When Bi substituting for Pb in NaPbIrH6 (space group F-43m) (1 in 4) is calculated with hybrid DFT (HSE06) (remark: doubtful), the net spin magnetization integrated over the cell is 0.250 μB and the max. atomic spin moment m_s is 0.059 μB.
We ran DFT (PBEsol) on the (11-20) surface of AuAgCuIn (space group P3m1, no. 156) (4.5 Å film) and found that its surface energy per unit area is 0.93 J/m².
When a Ca_Sr center in Ba3Sr2Sb3 (space group P63/mcm, no. 193) (1 in 12) is calculated with DFT (r2SCAN), the cell parameter a is 9.927 angstrom, the c-axis length is 7.589 angstrom, the average of the 14 shortest interatomic distances from the doping site is 3.845 angstrom and the relative variation of the volume per atom is -0.533 %.
We ran MACE-MPA-0 (machine-learned potential) on Na3LiPtO4 (space group Cm, no. 8) and found that its enthalpy of formation is -1.35 eV atom⁻¹.
When CoPdGe4 (space group R-3m, no. 166) is calculated with DFT (r2SCAN), the electronic DOS in a window of about ±0.4 eV centered on the Fermi energy is 0.347 states/eV per atom.
We ran r²SCAN+SOC on a Pt_Y⁰ center in CaYPt2 (space group P4/mmm, no. 123) (32-atom cell, from the pure elements) (remark: doubtful: it includes the strain energy of another functional's geometry) and found that its formation enthalpy is 2.81 eV.
When the (001) surface of TiTe (space group Pnma, no. 62) (10.0 Å film) is calculated with DFT-LDA, the electronic DOS in a window of about ±0.2 eV centered on the Fermi energy is 1.078 states/eV per atom.
We ran DFT (PBEsol) on a N_O center (site 3 of 7) in K2Mo2O7 (space group P-1, no. 2) (1 in 28) and found that its net spin magnetization integrated over the cell is 1 μB and its max. atomic spin moment m_s is 0.560 μB.
We ran DFT (PBEsol) on a N_O center (site 2 of 3) in RbSO2H (space group C2/m, no. 12) (1 in 16) and found that its substitutional energy is 4.90 eV.
When a H_i⁰ center in MnFeSi2 (space group P21, no. 4) (32-atom cell) is calculated with DFT (PBEsol), the electronic DOS in a window of about ±0.4 eV centered on the Fermi energy is 0.810 states/eV per atom, the spin polarisation near the Fermi level is -14.14 %, the net spin magnetization integrated over the cell is 6.165 μB and the max. atomic spin moment m_s is 0.634 μB.
When the (100) surface of TiMn2Ga3 (space group Cmmm) (5.7 Å film) is calculated with DFT (PBEsol) (remark: doubtful), the mean NN distance is 2.639 angstrom, the film thickness (nucleus to nucleus) is 4.123 angstrom and the minimum distance between any two atoms is 2.617 angstrom.
We ran SevenNet-l3i5 (machine-learned potential) on a V_Sn⁰ center (site 1 of 4) in ordered Sn6Ge0.5Si0.5O8 (space group P3m1, no. 156) (30-atom cell, from the pure elements) and found that its formation enthalpy is 2.67 eV.
When cubic Laves phase EuIr2 is calculated with DFT (r2SCAN), the mean atomic volume is 18.4 Å³ per atom.
We ran hybrid DFT (HSE06) on the (010) surface of Ca6O5F (space group C2/m, no. 12) (15.2 Å film) and found that its electron work function is 3.01 eV.
We ran DFT (r2SCAN) on a V_Sc⁰ center in rocksalt ScN (space group Fm-3m, no. 225) (32-atom cell) and found that its average outward relaxation of the first-neighbor shell around the defect is 0.128 angstrom and its maximum host-atom displacement is 0.128 angstrom.
When the (10-10) surface of Hf2NiAsP (space group P63/mmc, no. 194) (6.5 Å film) is calculated with PBEsol+DMFT, the theoretical energy gap is 0.00 eV.